Within r2SCAN+rVV10, C₁₈H₁₄N₄OS [No. 4] is found to have an effective mass of holes in the a direction of 10 m₀.